[r2SCAN] BaMg2Ti2O7 [Cmm2] (remark: doubtful): directional harmonic mean hole mass ⟨1/m_h*⟩⁻¹ = 1.593 m₀
[r2SCAN] MoMnGaC [P-3m1], (11-20) face, 7.4 Å thick film: magnetization M = 0.7 μB per atom